r²SCAN run on α-PbO2-type GeO2 finished: Debye temperature derived from elastic moduli = 766.1 K; vs measured: GeO2 (tetragonal, P42/mnm): Debye temperature = 870 K
r²SCAN run on NbIr2Co (Amm2) finished: Debye temperature derived from elastic moduli = 443.9 K
HSE06 run on HfZr2C2 (Immm) finished: Debye temperature derived from elastic moduli = 509.3 K
GGA-PBEsol run on Mn3Ni2IrSi6 (C2/m) finished: Debye temperature derived from elastic moduli = 456.8 K
GGA-PBEsol run on LiBi2NbO6 (P21/c) finished: Debye temperature derived from elastic moduli = 340.3 K
r²SCAN run on LaTlTe2 (R-3m) finished: Debye temperature derived from elastic moduli = 159.9 K
N12 run on In3GaAs2Sb2 (Pmm2) finished: Debye temperature derived from elastic moduli = 231.0 K
GGA-PBEsol run on LuFeSi (Pnma) finished: Debye temperature derived from elastic moduli = 357.4 K
r²SCAN run on K2HgSiSe4 (I-42m) finished: Debye temperature derived from elastic moduli = 178.6 K
GGA-PBEsol run on Ru4Rh2NiAl7 (C2/m) finished: Debye temperature derived from elastic moduli = 559.0 K
PET-OMat-S (machine-learned potential) run on In4GaP3As2 (Imm2) finished: Debye temperature derived from elastic moduli = 280.6 K
r²SCAN run on Zr3AlP (Cmcm) finished: Debye temperature derived from elastic moduli = 372.5 K
LDA run on HgAt2 (I-42d) finished: Debye temperature derived from elastic moduli = 84.85 K
r²SCAN run on Cs2BaCd2Se4 (C2/m) finished: Debye temperature derived from elastic moduli = 156.2 K
GGA-PBEsol run on ZrGa3 (I4/mmm) finished: Debye temperature derived from elastic moduli = 426.4 K
GGA-PBEsol run on Li2HgSiS3Se (Cm) finished: Debye temperature derived from elastic moduli = 247.1 K
GGA-PBEsol run on MnLi2SiTe4 (I-42m), on the lattice of MgLi2SiTe4 finished: Debye temperature derived from elastic moduli = 168.0 K
GGA-PBEsol run on LaPdAs (P-6m2) finished: Debye temperature derived from elastic moduli = 275.0 K
HSE06 run on RuPd3Pt2Si3 (Amm2) finished: Debye temperature derived from elastic moduli = 307.9 K
HSE06 run on ZnIn2Se4 (P-42m) finished: Debye temperature derived from elastic moduli = 218.7 K
EAM (force field) run on Ni3Al (Cmmm) finished: Debye temperature derived from elastic moduli = 497.4 K; vs measured: Ni3Al (Pm-3m): Debye temperature = 438 K (from elastic constants, Leibfried method)
HSE06 run on LiPtPd2 (P4/mmm) finished: Debye temperature derived from elastic moduli = 277.9 K
r²SCAN run on Ti3Ta2N4 (C2/m), under an applied pressure of 4 GPa finished: Debye temperature derived from elastic moduli = 587.1 K
GGA-PBEsol run on Ru3PtAl4 (Pmmm) finished: Debye temperature derived from elastic moduli = 487.3 K
r²SCAN run on Zr4Ta4SiGe3 (Pm) finished: Debye temperature derived from elastic moduli = 386.9 K
PET-OMat-S (machine-learned potential) run on NiAgCu6 (Pmm2) finished: Debye temperature derived from elastic moduli = 315.0 K
r2SCAN+rVV10 run on SiSTe (P2/m) finished: Debye temperature derived from elastic moduli = 206.8 K
GGA-PBEsol run on MgSbTe2Br (C2/m), same cell size and shape as MgSbTe2I finished: Debye temperature derived from elastic moduli = 159.3 K
GGA-PBEsol run on Ru9O10 (P-1) finished: Debye temperature derived from elastic moduli = 391.3 K
GGA-PBEsol run on BaAu2 (P6/mmm) finished: Debye temperature derived from elastic moduli = 143.8 K
SevenNet-l3i5 (machine-learned potential) run on MnRh4Au (P-1) finished: Debye temperature derived from elastic moduli = 313.7 K
GGA-PBEsol run on SnTe (P6_3/mmc) finished: Debye temperature derived from elastic moduli = 186.5 K; vs measured: SnTe (rock salt, Fm-3m): Debye temperature = 150 K (300 K)